Calculations on KBr in Pm-3m with r2SCAN+rVV10 yield a crystal density of 3.25 g cm⁻³, a ΔE vs. competing phases of 33 meV atom⁻¹ and a cohesion energy of 3.15 eV/atom. In the lab, KBr (Fm-3m) shows a cohesive energy of 142 kcal/mol, or 3.08 eV per atom (six-coordinate structure). In the lab, KBr (NaCl type, Fm-3m) shows a density of 2.75 g/cm³ (293 K, X-ray).
Calculations on Ge3SeS2 in #36 with r²SCAN yield a net magnetization of 0.00 μ_B/atom.